DFT results

Task: estimate the GGA-PBEsol result for the band of the O-H stretch of hydrogen-bonded OH bonded to Si (the lower in wavenumber of 2 such; one mode per cell) at the reacting site after the step O-Ru(C5H5)(CO)2* + H2O → O-Ru(OH)(CO)2* + CpH (earlier: RuCpEt(CO)2 binds at O-H and loses Et as C2H6) on hydroxylated (101) face of α-cristobalite SiO2 with 4.9 OH nm⁻² present as single silanols (1.6 nm² supercell) (remark: not checked against measurements; the product may have lower forms).
Answer: IR intensity per cell with the field normal to the surface 510 km/mol